{"formula": "cubic diamond (C)", "case": "substitutional Mg impurity (Mg_C), charge +1, spin 3/2, about Td symmetry, nucleus: Mg with 12 C at 1.87 to 2.56 Å, part of the defect, 1.87 Å from the atom with the most spin", "xc": "PBEsol on HSE06 geometries", "quadrupole coupling eQVzz/h of ²⁵Mg [MHz]": 0.00, "net spin on the atom (in its Voronoi cell) [electrons]": 0.183}
{"formula": "native copper oxide, modeled as Cu2O(100) with 5.6 bridging OH groups per nm², versus amorphous SiO2 with 4.1 OH groups per nm²", "case": "initial uptake of MoCl5 after the inhibitor acetic acid (100 Pa; a full layer wherever it stays), P_prec = 10 Pa", "xc": "transition-state theory on r²SCAN+rVV10 (no better than guessing on published processes)", "remark": "this method missed its lab check on sticking probabilities; first steps on ideal surfaces, not a film's selectivity; one patch of a glass that a learned potential made; the limits are for a further step that takes 1 s or no time; the slab has a lower form; this approach missed its lab check on selectivity; uptake on oxidised Cu is rough", "lower limit of log10 of the uptake rate on oxidised Cu over that on SiO2 (250 °C)": 7.1, "upper limit of log10 of the uptake rate on oxidised Cu over that on SiO2 (250 °C)": 17.5}
{"formula": "glassy Al2O3", "case": "reaction Al-O + H2O → Al-OH + H-O of one molecule with one Al-O bond, bond with the minimum transition-state energy among those sampled", "xc": "PBE0-D3(BJ) on r²SCAN+rVV10 geometries", "remark": "barely checked against measurements; a learned potential made the glass; probably about 0.2 eV too low, to judge by coupled cluster on molecules; the search is unsure in glasses with a metal", "activation barrier (from the molecule's lowest state beside the bond) [eV]": 0.11}
{"formula": "amorphous Ga-Zn oxide (Ga:Zn = 1:2)", "case": "O atom (bonded to 1 Ga and 2 Zn; 2.81 Å from the defect) at an O vacancy (charge +2; the missing O was bonded to 2 Ga and 2 Zn; nearest metals Zn at 1.6 Å, Zn at 2.1 Å, Ga at 2.4 Å, Ga at 2.9 Å and Zn at 3.1 Å)", "xc": "LAK on r²SCAN geometries", "remark": "such values missed their lab check; a learned potential made the glass; includes a lasting rearrangement of the glass", "quadrupole coupling C_Q of ¹⁷O [MHz]": 3.36}
{"formula": "(2×2)-O/Ru(0001) (0.25 ML, hcp hollow)", "case": "N atom (bonded to 2 C and Ti, and to Ru of the surface; one of 2 alike) of intact adsorbed Ti(NMe2)4, surface coverage 0.99 nm⁻²", "xc": "r²SCAN on r²SCAN+rVV10 geometries", "Bader charge of N (ground state) [e]": -1.16, "Bader charge of N (with the core hole, counting its charge) [e]": -1.17, "adsorbate's gain of Bader electrons with the core hole (which overstates the charge transfer)": 0.64, "range of the initial-state N 1s shifts over the like atoms (highest less lowest) [eV]": 0.05}
{"formula": "interstitial H near the interface of SiO2 on Si0.75Ge0.25(001) strained to Si", "case": "8.3 Å into Si0.75Ge0.25 from interface 1, bonded to 1 Ge + 1 Si at charge +1 and to 1 Si at charge -1", "xc": "HSE06", "remark": "one site in one model; a metastable level; this method missed its lab check", "transition level above valence band of amorphous SiO2 (0/-1) [eV]": 3.96, "transition level below conduction band of amorphous SiO2 (0/-1) [eV]": 3.51}
{"formula": "dissociation of adsorbed CH2OH into HCHO* and H* on Al-terminated Al3Ta(110)", "xc": "harmonic transition-state theory on rev-vdW-DF2", "remark": "this method missed its lab check on barriers; a lower minimum than the products' lies just after the saddle", "log10 of the backward rate constant in s⁻¹ (300 °C, per site at unit coverages)": 8.2}
{"formula": "amorphous phase of In-Ga-Zn-O with 1:3:2 cation stoichiometry", "case": "O atom (bonded to 2 Ga and 1 Zn; 3.39 Å from the defect) at interstitial H (charge -1; as H on metal; nearest metals Zn at 1.6 Å, In at 2.1 Å, Ga at 2.4 Å, Ga at 3.1 Å and Ga at 3.2 Å)", "xc": "r2SCAN", "remark": "such values missed their lab check; a learned potential made the glass; usually not the lowest form at this charge; includes a lasting rearrangement of the glass", "quadrupole coupling C_Q of ¹⁷O [MHz]": 5.78, "field-gradient asymmetry η": 0.65}
{"formula": "a-InGaZnO4 (low density, 5.24 g/cc)", "case": "Zn atom (bonded to 4 O; 3.93 Å from the defect) at interstitial H (charge -1; as H on metal; nearest metals In at 1.7 Å, Ga at 3.1 Å, Ga at 3.5 Å, Zn at 3.7 Å and Ga at 3.7 Å)", "xc": "HSE06 on r²SCAN geometries", "remark": "such values missed their lab check; a learned potential made the glass; usually not the lowest form at this charge", "quadrupole coupling C_Q of ⁶⁷Zn [MHz]": 28.4}
{"formula": "gaseous ZrCp(NMe2)", "case": "name: (cyclopentadienyl)(dimethylamido)zirconium", "xc": "B2GP-PLYP-D3(BJ)//ωB97X-D3(BJ)", "remark": "not checked against measurements; a ground state's spin is unsure", "adiabatic electron affinity [eV]": 0.21, "anion vertical detachment energy [eV]": 0.24}
{"formula": "monoclinic ZrO2, space group P21/c, with Y on 6.25% and Nb on 6.25% of cation sites", "case": "film constrained in plane to the (001) net of the polar phase, biaxially strained by 0%, own lowest-energy orientation, alloy modeled by one Zr28Y2Nb2O64 SQS", "xc": "r2SCAN", "remark": "not checked against measurements", "energy relative to the polar Pca21 film [meV per formula unit]": -36.6}
{"formula": "reaction Ti(CH3CH(CH2)CH3)F3* + H* → TiF3* + CH3CH(CH3)CH3* on Al-terminated γ-TiAl(110)", "xc": "harmonic transition-state theory on RPBE//rev-vdW-DF2", "remark": "may include the slab's own magnetism; a much lower path may exist", "log10 of the backward rate constant in s⁻¹ (300 °C, per site at unit coverages)": 3.1}
{"formula": "non-crystalline Ga2O3", "case": "Ga atom (bonded to 4 O; 3.96 Å from the defect) at an O vacancy holding one H (charge -1; as H on metal; the missing O was bonded to 4 Ga; nearest metals Ga at 1.2 Å, Ga at 1.5 Å, Ga at 3.2 Å, Ga at 3.4 Å and Ga at 3.4 Å)", "xc": "r2SCAN", "remark": "such values missed their lab check; a learned potential made the glass; metals trap two of the electrons, and in HSE06 such forms are almost never as stable as charge +1", "quadrupole coupling C_Q of ⁷¹Ga [MHz]": 13.5, "field-gradient asymmetry η": 0.10}
{"formula": "the aqueous cleavage of the Ga-Sb bond of Ga(OH)2(H2O)-SbH2 (a cluster model of GaSb) by OH⁻", "case": "3 further explicit waters, etchant at 1 mol/L, hydrolysis", "xc": "r²SCAN-D4/SMD//B3LYP-D4", "remark": "this method missed its lab check; includes the metal's uptake of water; the metal may hold too few waters", "Gibbs energy of the reactant complex relative to the separated reactants (25 °C) [kJ/mol]": -53.7, "Gibbs energy of the first transition state relative to the separated reactants (Ga-O forms and Ga-Sb breaks, 25 °C) [kJ/mol]": 21.5, "Gibbs energy of the intermediate relative to the separated reactants (with the bond broken and no new group other than water on the metal, 25 °C) [kJ/mol]": 7.7, "Gibbs energy of the second transition state relative to the separated reactants (H transfer, 25 °C) [kJ/mol]": 10.6, "Gibbs energy of the product complex relative to the separated reactants (25 °C) [kJ/mol]": -45.6}
{"formula": "gaseous ZnCl(OEt)⁺", "case": "doublet, cation of: chloro(ethoxo)zinc", "xc": "ωB97X-D3(BJ)", "Zn-Cl distance [Å]": 2.043, "Zn-O distance [Å]": 1.900, "Cl-Zn-O angle [degrees]": 179}
{"formula": "Si(100)-(2×1) with two H per dimer, one on each dimer atom", "case": "PH3 adsorbed, supercell area of 1.18 nm²", "xc": "rev-vdW-DF2//r²SCAN+rVV10", "remark": "not checked against measurements", "molecular adsorption energy (negative if bound) [eV]": -0.21}
{"formula": "wurtzite GaN", "sg": "No. 186", "case": "Ga antisite on the N site (Ga_N), charge -1, spin 1/2, about Cs symmetry, nucleus: Ga with 4 Ga at 2.20 to 2.26 Å, part of the defect and with the most spin", "xc": "DD-PBE0 on HSE06 geometries", "remark": "the isotropic part lacks core polarization", "isotropic ⁶⁹Ga hyperfine coupling a [MHz]": -74.3, "axial ⁶⁹Ga hyperfine coupling b (A∥ = a + 2b) [MHz]": 136}
{"formula": "[Zn(H2O)6]²⁺ + C4H5NO4²⁻ = [Zn(C4H5NO4)(H2O)3] + 3 H2O (aqueous)", "case": "ligand, in any protonation state: iminodiacetate", "xc": "r²SCAN-D4/SMD//B3LYP-D4 with 12 explicit outer waters", "remark": "the same calculation in ωB97M-V/SMD missed its lab check; the method's mean absolute error on like measurements is 1.9 log units; a structure keeps a stray imaginary mode", "log10 of the binding constant at 25 °C": 14.8}
{"formula": "ZrPtGa", "sg": "P-62m", "case": "r2SCAN structure", "xc": "HSE06", "mean Fermi velocity [×10⁵ m/s]": 6.92}
{"formula": "wz-AlN with Y on 8.33% of all cation sites, ordered into alternate cation layers along c", "case": "no applied stress or strain, modeled with an Al44Y4N48 cell", "xc": "r²SCAN+rVV10", "mean Bader charge of Al [e]": 2.50, "mean Bader charge of Y [e]": 1.97, "mean Bader charge of N [e]": -2.45}
{"formula": "a-WO3 vs. a-SiO2 substrate pair (the former modeling W native oxide with 4.1 OH/nm², the latter with 4.1 OH/nm²)", "case": "initial uptake of (1,3-cyclohexadiene)(p-cymene)ruthenium with no inhibitor, P_prec = 10 Pa", "xc": "transition-state theory on optB88-vdW//r²SCAN+rVV10 (no better than guessing on published processes)", "remark": "r2SCAN+rVV10 missed its lab check on sticking probabilities; first steps on ideal surfaces, not a film's selectivity; one patch of a glass that a learned potential made; the limits are for a further step that takes 1 s or no time; the slab has a lower form; this approach missed its lab check on selectivity; uptake on SiO2 may be too low; uptake on oxidised W may be too low", "lower limit of log10 of the uptake rate on oxidised W over that on SiO2 (150 °C)": -9.7, "lower limit of log10 of the uptake rate on oxidised W over that on SiO2 (250 °C)": -8.8, "lower limit of log10 of the uptake rate on oxidised W over that on SiO2 (350 °C)": -7.8, "upper limit of log10 of the uptake rate on oxidised W over that on SiO2 (150 °C)": 4.1, "upper limit of log10 of the uptake rate on oxidised W over that on SiO2 (250 °C)": 0.7, "upper limit of log10 of the uptake rate on oxidised W over that on SiO2 (350 °C)": 2.5}
{"formula": "borophosphosilicate glass with three B and two P to 14 Si (modelled as Si28B6P4O75)", "case": "reaction P-O + H2 → P-H + H-O of one molecule with one P-O bond, at one 1.56 Å bond picked as typical, with the attacked P bonded to 4 O, and the leaving O to 1 P and 1 Si at an angle of 143° to the bond", "xc": "r²SCAN+rVV10", "remark": "this method missed its lab check on reaction energies; the glass is a bond-switching model", "free energy of reaction (each gas at 1 bar, 25 °C) [eV]": 1.09, "free energy of reaction (each gas at 1 bar, 400 °C) [eV]": 1.59, "free energy of reaction (each gas at 1 bar, 900 °C) [eV]": 2.26}
{"formula": "SiO2-covered Si3N4 (model 2)", "case": "N atom (bonded to 4 Si at 1.80 to 2.03 Å; 2.0 Å from the defect's centre; 5.5 Å into the amorphous Si3N4 from the interface) at a Si dangling bond (backed by three N) (charge +1; 6.4 Å into the amorphous Si3N4 from the interface) in a stack", "xc": "HSE06 ΔSCF", "remark": "atoms' shifts narrowly missed their lab check; one small model of the interface", "core-level N 1s binding-energy shift (relative to the same atom without the defect) [eV]": 1.69}
{"formula": "wurtzite AlN", "sg": "No. 186", "xc": "r2SCAN", "distance from Al to N (the 3 nearest N) [Å]": 1.89, "stretching force constant between Al and N (the 3 nearest N) [eV/Å²]": 9.0, "distance from Al to N (the 4th nearest N) [Å]": 1.90, "stretching force constant between Al and N (the 4th nearest N) [eV/Å²]": 8.2}
{"formula": "gaseous InHFCl", "case": "name: chlorofluorohydridoindium", "xc": "ωB97M-V without VV10//ωB97X-D3(BJ)", "remark": "not checked against measurements", "mean static electronic polarizability [Å³]": 7.14}
{"formula": "B in-diffusion at Si-terminated CoSi2(111)", "case": "boron at 2.0 atoms per nm², moving from its lowest energy minimum at depths up to 2.58 Å to its lowest at depths of 2.58 to 5.16 Å", "xc": "r²SCAN+rVV10 on rescaled rev-vdW-DF2 geometries", "remark": "not checked against measurements; the thin clean slab is slightly more stable with its upper planes slid; metastable, as a structure with a displaced host atom lies over 1 eV lower", "overall barrier (without zero-point energy) [eV]": 0.56}
{"formula": "pristine TiN (100) facet", "case": "surface Ti atom (bonded to 5 N, and to N of the adsorbate; 0.1 Å below the adsorbate-free surface's top heavy atom) beside intact adsorbed NH3, surface coverage 0.86 nm⁻²", "xc": "RPBE ΔSCF on r²SCAN+rVV10 geometries", "remark": "its lab check passed, but had no case like this", "core-level Ti 2p3/2 binding-energy shift (relative to the substrate's own line) [eV]": 0.12}
{"formula": "Si–O bond cleavage in Si(OH)3-OGa(OH)2(H2O) (gallium silicate cluster model) by H3PO4 in aqueous solution", "case": "3 additional explicit H₂O, etchant at 1 mol L⁻¹, associative reaction path", "xc": "ωB97M-V/C-PCM//B3LYP-D4", "remark": "this method missed its lab check; the change with temperature is unreliable; the metal has fewer neighbors than in many solids, so may react far more easily than its film; the metal may hold too few waters; forms with a further bridge, which can be much lower, were left out", "log10 of the Eyring rate per bond in s⁻¹ (80 °C, 1 mol/L of etchant)": 1.8, "log10 of the Eyring rate per bond in s⁻¹ (160 °C, 1 mol/L of etchant)": 2.5}
{"formula": "amorphous phase of In-Ga-Zn-O with 3:1:2 cation stoichiometry", "case": "O atom (neighbours Zn at 1.92 Å (which has 4 O), Zn at 1.97 Å (4 O), Zn at 2.06 Å (5 O), In at 2.14 Å (5 O)), quenched structure 3, no defects, broadening of 1 eV, energy axis shifted so the ZnO peak matches experiment", "xc": "LAK with a full core hole on r²SCAN geometries", "remark": "such values missed their lab check; a learned potential made the glass", "onset of the O K-edge absorption (where the cross-section reaches 0.25 Mb) [eV]": 532.04, "centroid of the O K-edge absorption (over 528 to 548 eV) [eV]": 538.62, "peak energy of the O K-edge absorption (1st of 2 peaks) [eV]": 534.3, "peak energy of the O K-edge absorption (2nd of 2 peaks) [eV]": 541.7}
{"formula": "[Mn(H2O)6]²⁺ + C3H2O4²⁻ = [Mn(C3H2O4)(H2O)4] + 2 H2O (aqueous)", "case": "ligand, in any protonation state: malonate", "xc": "ωB97M-V/C-PCM//B3LYP-D4 with no outer waters", "remark": "the same calculation in ωB97M-V/SMD missed its lab check", "log10 of the binding constant at 25 °C": 18.9}
{"formula": "CH3 adsorbed on Al-terminated θ-CuAl2(001) precovered with 15.7 Al per nm²", "case": "1.46 nm² cell", "xc": "rev-vdW-DF2", "net Bader charge on the adsorbate [e]": -0.69, "work function change on adsorption [eV]": 0.03, "highest harmonic wavenumber of the adsorbate [cm-1]": 3015}
{"formula": "amorphous In-Ga-Zn oxide (In:Ga:Zn = 2:1:1)", "case": "O atom (neighbours In at 2.06 Å (which has 5 O), In at 2.10 Å (5 O), In at 2.13 Å (6 O); 2.87 Å from the defect) at an O vacancy holding one H (charge -1; as H on metal; the missing O was bonded to 3 In and 1 Ga; nearest metals In at 1.8 Å, In at 2.4 Å, Ga at 2.6 Å, In at 3.5 Å and In at 3.6 Å)", "xc": "LAK on r²SCAN geometries", "remark": "such values missed their lab check; a learned potential made the glass; it may ionize in a larger cell; metals trap two of the electrons, and in HSE06 such forms are almost never as stable as charge +1; includes a lasting rearrangement of the glass", "quadrupole coupling C_Q of ¹⁷O [MHz]": 4.31, "field-gradient asymmetry η": 0.56}